* Li<sub>2</sub>Zn<sub>6</sub>FeAlO<sub>8</sub>(CO<sub>3</sub>)<sub>2</sub> (Pc, No. 7): r2SCAN+U shear modulus G 35 GPa, Young modulus 96 GPa
* Au2SbI (P4/nmm), no spin: r2SCAN+rVV10 formation enthalpy 0.19 eV per atom